First-principles data

β-gallium sesquioxide (space group C2/m, monoclinic), H in an interstitial position complexed with an O monovacancy, O site with 4 Ga ligands, mean bond length 2.01 Å, net spin moment 0 μB when the charge is +3 and 1 μB when it is +2, metastable geometry at charge +2 by HISS (remark: one charge is never the lowest (negative U); the pair isn't bound at some charges; such values missed their lab check) -> relaxation energy (charge +3, from the geometry of charge +2) 1.32 eV, Huang Rhys factor (charge +3, from the geometry of charge +2) 28, effective phonon energy (charge +3, along the +3/+2 configuration coordinate) 42 meV, effective phonon energy (charge +2, along the +3/+2 configuration coordinate) 41 meV
reaction Cu(cod)* + O* → Cu(cyclo[CH2CH2CHCHCH2CHCHCH])* + OH* on Cu(111), cod: 1,5-cyclooctadiene by harmonic transition-state theory on rev-vdW-DF2 (remark: this method missed its lab check on barriers) -> log10 of the backward rate constant in s⁻¹ (300 °C, per site at unit coverages) 10.0
gas-phase ligand exchange Ir(acac)(CO)2 + SiH(CH3)3 → IrH(CO)2 + Si(CH3)3(OC(CH3)(CHC(CH3)(O))), acac: acetylacetonate by r²SCAN-D4//ωB97X-D3(BJ) (remark: not checked against measurements) -> transition-state enthalpy at 298 K (relative to the separated reactants, singlet path, step 1 of 2) 65.5 kJ/mol
bare W(110) surface, C atom (in C2H5S; bonded to 3 H and C) of the adsorbed product of the step EtSH → SEt* + H* (EtSH dissociates at a bond to H), adsorbed at an areal density of 0.88/nm² by r²SCAN ΔSCF on r²SCAN+rVV10 geometries (remark: its lab check passed, but had no case like this; the product may have lower forms) -> core-level C 1s binding energy (from the Fermi level, calibrated to one measured line) 285.06 eV